compound; space group; system; functional; calculated bandgap energy [eV]
SrCa3Pt2Pd; R-3m; R-3m order with 25% unlike pairs; HISS; 0.0
Ta2Ir5RuGe4; #139; +2.4% biaxial strain in the (001) plane; PBEsol; 0.0
Pb2MgSn2Te5; #166; -; HSE06; 0.7
Pb2Cd2SeTe3; #25; -; HSE06; 0.3
AuNiP; #129; on the lattice of RhNiP; r2SCAN; 0.0
SeO3; #63; at 4 GPa; rev-vdW-DF2; 1.5
Pb2ZnSnTe4; #123; at 0.5 GPa; r2SCAN; 0.0
LiHg2AlSe4; #82; -; HSE12+SOC; 2.0